Calculated properties

DFT (LDA) predicts that tetragonal NbNi6Ga (P4/mmm, No. 123) has a density of electronic states g(E) within roughly 0.2 eV on either side of the Fermi level of 0.208 states/eV per atom.